Simulation summary

r2SCAN run on InGa3Al2P6 in C2 finished: average volume per atom = 21.2 Å³/atom